Within PBEsol + Landauer transport, C at the Σ7 (111) twist grain boundary in fcc Cu (interstitial dopant, areal concentration 0.86×10¹⁸ m⁻²) (remark: the same calculation in r2SCAN missed its lab check on pure metals' clean boundaries; the solute changed the boundary's structure; may not be converged) is found to have a ΔRA relative to the clean boundary of 0.065 fΩ m², a specific resistance of 0.171 fΩ m², a mean reflection coefficient for electrons of 16.0 % and a specific Landauer conductance (per unit area) of 0.9364 ×10¹⁵ S/m².
Zn at the Σ3 (111)[11̄0] symmetric tilt grain boundary in bcc Mo (substitutional solute on the Mo site, 5.82 atoms nm⁻²) was studied in PBEsol + Landauer transport (remark: the same calculation in r2SCAN missed its lab check on pure metals' clean boundaries; the solute changed the boundary's structure; the functionals differ widely on the added resistance; may not be converged; the boundary changed form in its last relaxation), where its ΔRA relative to the clean boundary equals 0.010 fΩ m², its specific resistance equals 0.783 fΩ m², its mean reflection coefficient for electrons equals 49.4 % and its specific Landauer conductance (per unit area) equals 0.6316 ×10¹⁵ S/m².
Within PBEsol + Landauer transport, molybdenum replacing ruthenium at a Σ5 (310)[001] symmetrical tilt boundary in CsCl-structured RuAl (GB solute coverage = 3.55 atoms nm⁻²) (remark: the same calculation in r2SCAN missed its lab check on pure metals' clean boundaries; may not be converged) is found to have a ΔRA relative to the clean boundary of 0.42 fΩ m², a specific resistance of 2.66 fΩ m², a mean reflection coefficient for electrons of 77.7 % and a specific Landauer conductance (per unit area) of 0.2922 ×10¹⁵ S/m².
the hcp Ru (112̄2)[11̄00] symmetrical tilt grain boundary containing W (substitutional solute on the Ru site, 1.06 atoms nm⁻²) was studied in LAK + Landauer transport (remark: the same calculation in r2SCAN missed its lab check on pure metals' clean boundaries; may not be converged), where its ΔRA relative to the clean boundary equals 0.042 fΩ m², its specific resistance equals 0.435 fΩ m², its mean reflection coefficient for electrons equals 42.3 % and its specific Landauer conductance (per unit area) equals 0.9721 ×10¹⁵ S/m².
the interstitially O-doped Σ5 (310)[001] symmetric tilt GB in CsCl-type NiAl (GB solute coverage = 1.29 atoms nm⁻²) was studied in PBEsol + Landauer transport (remark: the same calculation in r2SCAN missed its lab check on pure metals' clean boundaries), where its ΔRA relative to the clean boundary equals 0.075 fΩ m², its specific resistance equals 0.632 fΩ m², its mean reflection coefficient for electrons equals 38.9 % and its specific Landauer conductance (per unit area) equals 0.6153 ×10¹⁵ S/m².
Within LAK + Landauer transport, Cl segregated at the fcc Ir Σ5 (310)[001] symmetric tilt GB (substitutional solute on the Ir site, 4.28 atoms nm⁻²) (remark: the same calculation in r2SCAN missed its lab check on pure metals' clean boundaries; the solute changed the boundary's structure; the functionals differ widely on the added resistance; may not be converged) is found to have a ΔRA relative to the clean boundary of 0.153 fΩ m², a specific resistance of 0.972 fΩ m², a mean reflection coefficient for electrons of 66.2 % and a specific Landauer conductance (per unit area) of 0.6809 ×10¹⁵ S/m².
Within PBEsol + Landauer transport, C segregated at the fcc Rh Σ5 (310)[001] symmetric tilt GB (interstitial dopant, areal concentration 4.38×10¹⁸ m⁻²) (remark: the same calculation in r2SCAN missed its lab check on pure metals' clean boundaries; the solute changed the boundary's structure; may not be converged) is found to have a ΔRA relative to the clean boundary of 0.075 fΩ m², a specific resistance of 0.619 fΩ m², a mean reflection coefficient for electrons of 59.2 % and a specific Landauer conductance (per unit area) of 0.9572 ×10¹⁵ S/m².